Calculated properties

1. 4H-SiC with a nitrided SiO2 dielectric on its polar faces, Si atom (bonded to 1 H at 1.77 Å and 4 C at 1.90 to 1.94 Å; bonded to the added H; 6.5 Å into the 4H-SiC from the interface at the C face (000-1) of 4H-SiC) at interstitial H (charge -1; 7.1 Å into the 4H-SiC from the interface at the C face (000-1) of 4H-SiC) in a stack: PBEsol ΔSCF on HSE06 geometries (remark: atoms' shifts narrowly missed their lab check; one small model of the interface; the frozen core made Si's shifts 12% too large in test molecules) defect-induced shift in the Si 2p binding energy of the same atom -0.51 eV, initial-state contribution to the Si 2p core-level shift relative to the same atom without the defect -0.45 eV, ΔEB^final(Si 2p), screening term only, vs. the same atom without the defect -0.06 eV